In5AlAs6 (P31m) was studied in PET-OMat-S (machine-learned potential), where its average volume per atom equals 29 Å3/atom.